DFT results

At the r2SCAN level, the (110) surface of VMo (Fd-3m) (17.2 Å thick film) shows a DOS within ~0.2 eV of E_F of 0.909 states/eV per atom.
According to r2SCAN, ScHfN2 (R-3m) has a DOS within ~0.2 eV of E_F of 0.221 states/eV per atom and a ⟨v_F⟩ of 8.832 10⁵ m/s.
At the r2SCAN+D3(BJ)+SOC level, a sheet of NbSn2PtS8 (P2/m) (2 layers) (remark: doubtful) shows a DOS within ~0.2 eV of E_F of 0.296 states/eV per atom.
According to HSE06, the (100) surface of AuCu2Zn (I-4m2) (3.8 Å thick film) has a DOS within ~0.2 eV of E_F of 0.249 states/eV per atom.
According to r2SCAN, the (100) surface of V2Ni3 (Cmcm) (19.0 Å thick film) has a DOS within ~0.2 eV of E_F of 0.797 states/eV per atom, a spin polarization ratio near the Fermi energy of 6.53 % and a maximum site-projected spin moment of 1.110 μB.
According to r2SCAN+rVV10, the (11-20) surface of LaNiCuGa (R3m) (4.2 Å thick film) has a DOS within ~0.2 eV of E_F of 0.968 states/eV per atom.
According to HSE06, LaPb (I4_1/amd) has a DOS within ~0.2 eV of E_F of 0.537 states/eV per atom and a ⟨v_F⟩ of 5.461 10⁵ m/s.
At the vdW-DF3-opt1 level, the (010) surface of Pd3Au4Cu (C2/m) (10.0 Å thick film) (remark: doubtful) shows a DOS within ~0.2 eV of E_F of 0.477 states/eV per atom.
According to PBEsol, the (110) surface of HfZr3N4 (P4/mmm) (6.8 Å thick film) has a DOS within ~0.2 eV of E_F of 0.340 states/eV per atom.
According to r2SCAN+rVV10+SOC, the (101) surface of SrMgZn (P4/nmm) (7.9 Å film) has a DOS within ~0.2 eV of E_F of 0.748 states/eV per atom.
At the r2SCAN level, the (100) surface of V2AuS4 (Imm2) (7.8 Å thick film) shows a DOS within ~0.2 eV of E_F of 0.505 states/eV per atom.
According to mBEEF, the (100) surface of LaNiAs2 (P4/nmm) (5.9 Å film) has a DOS within ~0.2 eV of E_F of 0.792 states/eV per atom.
At the HSE06 level, the (100) surface of Zr5Ru (C2/m) (5.1 Å thick film) shows a DOS within ~0.2 eV of E_F of 1.191 states/eV per atom.
According to HISS, the (10-10) surface of Sc3Rh4Zn (R-3m) (6.4 Å thick film) has a DOS within ~0.2 eV of E_F of 0.320 states/eV per atom.
At the r2SCAN level, a (110) film of YAlSi (~7 Å thick, indexed on the ordered crystal's axes) shows a DOS within ~0.2 eV of E_F of 0.417 states/eV per atom.
According to SOGGA, Ta4W5 (P-3m1) has a DOS within ~0.2 eV of E_F of 0.663 states/eV per atom.
At the PBEsol level, the (110) surface of FePd2Au (P4/mmm) (7.8 Å thick film) shows a DOS within ~0.2 eV of E_F of 0.740 states/eV per atom, a spin polarization ratio near the Fermi energy of -61.28 % and a maximum site-projected spin moment of 3.225 μB.
At the optB88-vdW level, TiIrGe (P-6m2) shows a DOS within ~0.2 eV of E_F of 0.675 states/eV per atom and a ⟨v_F⟩ of 4.184 10⁵ m/s.
According to PBEsol, the (10-10) surface of BaTiBi3 (P6_3/mmc) (13.0 Å thick film) has a DOS within ~0.2 eV of E_F of 0.590 states/eV per atom.
At the r2SCAN level, Ta4VMo (P4/mmm) shows a DOS within ~0.2 eV of E_F of 1.166 states/eV per atom.
According to PBEsol, the (100) surface of TiPtSi2 (Pmn21) (6.0 Å film) has a DOS within ~0.2 eV of E_F of 0.622 states/eV per atom.
At the PBEsol level, the (100) surface of Cu2Sb-type manganese aluminum germanide (7.7 Å thick film) (remark: doubtful) shows a DOS within ~0.2 eV of E_F of 0.644 states/eV per atom.
At the PBEsol level, the (010) surface of VRh5 (Cmmm) (16.9 Å thick film) shows a DOS within ~0.2 eV of E_F of 0.946 states/eV per atom.
According to HSE06, TaRh (P4/mmm) has a DOS within ~0.2 eV of E_F of 0.638 states/eV per atom and a ⟨v_F⟩ of 7.303 10⁵ m/s.